{"formula": "α-aluminium oxide", "sg": "R-3c, no. 167", "case": "magnesium dopant on an aluminum site neighboring a copper interstitial, charge -1, spin 1/2, about C3 symmetry, nucleus: O with 4 Al at 1.81 to 2.00 Å, 4.38 Å from the atom with the most spin, mean of 3 alike", "xc": "HSE06", "remark": "this charge is never the stable one", "isotropic ¹⁷O hyperfine coupling a [MHz]": -11.4, "axial ¹⁷O hyperfine coupling b (A∥ = a + 2b) [MHz]": -0.64, "net spin on the atom (in its Voronoi cell) [electrons]": 0.005, "net s spin on the atom (in its PAW sphere) [electrons]": 0.001, "net p spin on the atom (in its PAW sphere) [electrons]": 0.002}
{"formula": "m-hafnium dioxide", "case": "nitrogen dopant on an oxygen site neighboring a niobium dopant on a hafnium site, charge +1, spin 1/2, on the O site with 3 Hf at a mean 2.08 Å, about C1 symmetry, nucleus: O with 3 Hf at 2.02 to 2.16 Å, 2.8 Å from the atom with the most spin", "xc": "HSE06", "remark": "this charge is never the stable one", "isotropic ¹⁷O hyperfine coupling a [MHz]": -9.28, "axial ¹⁷O hyperfine coupling b (A∥ = a + 2b) [MHz]": -4.78, "quadrupole coupling eQVzz/h of ¹⁷O [MHz]": 0.92, "field-gradient asymmetry η": 0.87, "net spin on the atom (in its Voronoi cell) [electrons]": 0.028, "net s spin on the atom (in its PAW sphere) [electrons]": 0.001}